Simulation summary

## HgAlCl4 [P-1]
r²SCAN+rVV10 results
heat of formation: -1.48 eV/atom

## InAgTeSe(110) [Cc, no. 9], Ag termination above Te, from the bulk band edges
HSE06 hybrid DFT results
ionisation energy: 5.60 eV

## monoclinic ZrO2 [P21/c, no. 14], migration of the K interstitial, singly positive
HSE06 hybrid DFT results
migration energy (Em) parallel to [0 1 0]: 2.04 eV

## VScO4 [Cmcm, no. 63], Vac(V) center
r²SCAN with HSE06 band edges results
remark: further charges may be stable
zero-phonon energy for hole capture at a centre of charge -1: 2.56 eV
relaxation energy for hole capture in charge state -1: 1.47 eV
average phonon energy for hole capture in charge state -1: 42 meV
HR factor S, lower limit (h⁺ capture, charge state -1): 35.0
classical barrier height Eb for nonradiative h⁺ capture at q = -1: 0.20 eV
emission peak energy for radiative hole capture in charge state -1: 1.09 eV